Computed values

a-InGaZnO4 (cooling rate 270 K/ps), In atom (neighbours O at 2.12, 2.21, 2.22, 2.25 and 2.46 Å; H at 1.79 Å; nearest metal Ga at 3.09 Å; 1.79 Å from the defect) at an O vacancy holding two H (charge 0; as two H on metals; the missing O was bonded to 2 In, 1 Ga and 1 Zn; nearest metals Ga at 1.8 Å, In at 2.2 Å, In at 2.3 Å, Zn at 2.3 Å and In at 3.6 Å) / DFT (r2SCAN) (remark: such values missed their lab check, which had only other elements; a learned potential made the glass) / ¹¹⁵In nuclear quadrupole coupling constant (C_Q) -347 MHz / quadrupolar asymmetry parameter ηQ 0.40